First-principles data

cubic Tl3AsTe3(111) surface (space group P213) was studied in r2SCAN+rVV10, where its surface energy equals 0.3 J m⁻².
monoclinic nitryl fluoride(010) surface (space group C2/c) was studied in r2SCAN+rVV10, where its surface energy equals 0.1 J m⁻².
The (091) surface of SnBrF (space group Pna21) was studied in r2SCAN, where its surface energy equals 0.1 J m⁻².
hexagonal dilithium telluride(11-21) surface (space group P63/mmc) was studied in r2SCAN+D4, where its surface energy equals 0.3 J m⁻².
Within r2SCAN+U, orthorhombic KBaCuO3(101) surface (space group Pbca) (remark: perhaps lowered by a distortion) is found to have a surface energy of 0.6 J m⁻².
Within r2SCAN, orthorhombic Y3InC2(010) surface (space group Pmmn) is found to have a surface energy of 0.7 J m⁻².
Within r2SCAN, beta-divanadium nitride(10-10) surface is found to have a surface energy of 3.0 J m⁻².
Within r2SCAN+rVV10, monoclinic In4GaN5(101) surface (space group P21) is found to have a surface energy of 1.8 J m⁻².
Within r2SCAN, orthorhombic TlPbZrTaO6(110) surface (space group Aem2) is found to have a surface energy of 1.0 J m⁻².
monoclinic CsNbO2F2(102) surface (space group Pc) was studied in r2SCAN, where its surface energy equals 0.5 J m⁻².
The (101) surface of AgSi2P3 (space group Imm2) was studied in r2SCAN+rVV10, where its surface energy equals 0.9 J m⁻².
Within r2SCAN, the (120) surface of K2SnSi3O9·H2O (space group P212121) (remark: may be polar) is found to have a surface energy of 1.1 J m⁻².
tetragonal LiIn4P3Te2(001) surface (space group I-4m2) was studied in r2SCAN+rVV10, where its surface energy equals 0.4 J m⁻².
The (310) surface of KSbSe2 (space group Cc) was studied in r2SCAN+rVV10 (remark: may be polar), where its surface energy equals 0.3 J m⁻².
Within r2SCAN, monoclinic strontium monoaluminate(001) surface (space group C2) is found to have a surface energy of 1.3 J m⁻².
monoclinic Zn2PdAuO4(101) surface (space group P2/m) was studied in r2SCAN (remark: may be polar), where its surface energy equals 1.0 J m⁻².
Within r2SCAN, cubic Li2ZnGa(221) surface (space group F-43m) is found to have a surface energy of 0.9 J m⁻².
Within r2SCAN, hexagonal Pd6SiSb2(10-10) surface (space group P-62m) is found to have a surface energy of 0.8 J m⁻².
rhombohedral zinc gallium oxide(11-20) surface (space group R-3) was studied in r2SCAN, where its surface energy equals 1.2 J m⁻².
Within r2SCAN+rVV10, orthorhombic Cs3AlBi2(010) surface (space group Pbca) (remark: perhaps lowered by a distortion) is found to have a surface energy of 0.3 J m⁻².
The (103) surface of Ga5Al3As8 (space group P-4) was studied in r2SCAN, where its surface energy equals 1.0 J m⁻².
tetragonal MgBeSe2(103) surface (space group I-42d) was studied in r2SCAN+rVV10, where its surface energy equals 0.8 J m⁻².
Within r2SCAN, orthorhombic Co2NiB(011) surface (space group Pnma) is found to have a surface energy of 2.6 J m⁻².
Within r2SCAN, orthorhombic Ti4N3(201) surface (space group Cmmm) is found to have a surface energy of 1.7 J m⁻².
triclinic Sb2Br5Cl(11-1) surface (space group P1) was studied in r2SCAN+rVV10, where its surface energy equals 0.1 J m⁻².
The (100) surface of Mg4P6ON12 (space group I-43m) was studied in r2SCAN (remark: may be polar), where its surface energy equals 2.3 J m⁻².
cubic Li3Co4Si8(211) surface (space group Pm-3m) (nonmagnetic calculation) was studied in PBEsol, where its surface energy equals 1.3 J m⁻².
Within r2SCAN, monoclinic indium(II) selenide(111) surface (space group Cc) is found to have a surface energy of 0.2 J m⁻².
tetragonal Rb4O(112) surface (space group I4/mmm) was studied in r2SCAN+rVV10, where its surface energy equals 0.2 J m⁻².
Within r2SCAN, trigonal TiV2Mo6(2-1-11) surface (space group P-31m) is found to have a surface energy of 2.9 J m⁻².
Within r2SCAN, monoclinic mercury(II) sulfide(10-1) surface (space group C2/c) is found to have a surface energy of 0.2 J m⁻².
rhombohedral Ba4ScSnSb2O12(0001) surface (space group R-3m) was studied in PBEsol, where its surface energy equals 0.6 J m⁻².